the reaction CH3NH* → CH3N* + H* on Al/Ni-terminated NiAl(110) / r²SCAN+rVV10//rev-vdW-DF2 (remark: the same calculation in rev-vdW-DF2 missed its lab check) / energy barrier for the surface reaction from the adsorbed initial state 0.81 eV
Ru (P63/mmc), uniaxial tension along [0001] superimposed on a constant hydrostatic pressure of 8 GPa, other stress components relaxed, stress and strain relative to the hydrostatic state / r²SCAN (remark: past the first instability in r2SCAN) / lowest vibrational frequency of a small supercell strained 10% in tension (rigid translations removed, imaginary shown as negative) -2.75 THz / lowest vibrational frequency of a small supercell strained 15% in tension (rigid translations removed, imaginary shown as negative) -4.54 THz
hydrogen transfer from adsorbed SiHN(C(CH3)(NCH3))(CH3) to the Ni-terminated δ-Ni2Si(100) surface (b < a < c cell) leaving adsorbed SiN(C(CH3)(NCH3))(CH3) / r²SCAN+rVV10//rev-vdW-DF2 (remark: not checked against measurements; the surface itself rearranges) / reaction energy at infinite separation of the adsorbed species 0.31 eV
amorphous indium gallium zinc oxide with an atomic ratio of In:Ga:Zn = 1:3:6, Zn atom (bonded to 4 O; 3.37 Å from the defect) at interstitial H (charge +1; as a hydroxyl; nearest metals Ga at 2.4 Å, Zn at 2.4 Å, Zn at 2.6 Å, Ga at 3.2 Å and Zn at 3.4 Å) / HSE06 on r²SCAN geometries (remark: such values missed their lab check; a learned potential made the glass) / C_Q(⁶⁷Zn) 19.6 MHz
pristine W(110), reaction Mo(CO)6 → Mo(CO)5* + CO* at a full inhibitor layer of ethanethiol (bound by EtSH → C2H5S* + ½ H2; 6.1 per nm²), less one molecule per cell,, 1.48 nm² slab cell, gas phase at 10 Pa / transition-state theory on r²SCAN+rVV10 (remark: not checked against measurements; from a constrained structure, not a true saddle; the inhibitors move aside, over an unknown barrier; the top may be a constrained point on the way into the layer; with estimated vibrations) / Arrhenius activation energy Ea with the adsorbed state as initial state, T = 250 °C 0.25 eV / log10 of the forward prefactor in s⁻¹ at 250 °C, with the adsorbed state as the initial state 12.1 / log10 of the forward rate constant from the adsorbed state (s⁻¹) at 250 °C 9.7 / base-10 logarithm of the reactive sticking coefficient, 250 °C -3.2
tin-containing Σ = 13 (510)[001] symmetrical tilt boundary in body-centred cubic Mo, replacing Mo, 1.32 solute atoms per nm² / r²SCAN / minimum Sn-Mo distance 2.99 Å / net Bader charge of the Sn solute atom -0.19 e / dilation normal to the GB plane relative to the clean GB 0.08 Å
amorphous SiO2 with 4.1 OH/nm², reaction O-H* + HfCp(NMe2)3 → O-Hf(C5H5)(NMe2)2* + HNMe2 (HfCp(NMe2)3 = (cyclopentadienyl)tris(dimethylamido)hafnium) at a full inhibitor layer of trimethoxy(propyl)silane (bound by Si(nPr)(OMe)3 + H* → SiC5H13O2* + CH4O; 2.8 per nm²), less one molecule per cell,, 1.45 nm² periodic slab model / HSE06-D3(BJ)//r²SCAN+rVV10 (remark: not checked against measurements; from a constrained structure, not a true saddle; one patch of a glass that a learned potential made; the slab has a lower form; the top may be a constrained point on the way into the layer) / transition-state energy referenced to the reactants at infinite separation 0.22 eV / transition-state energy difference between the inhibited and uninhibited surfaces (inhibited − uninhibited, each at its best site) 1.88 eV
pre-reactive complex of the abstraction TiF4 + H → TiF3 + HF in the gas phase, 2S+1 = 2 / r²SCAN-D4//ωB97X-D3(BJ) (remark: not checked against measurements) / enthalpy at 298 K with respect to the infinitely separated reactants -1.4 kJ/mol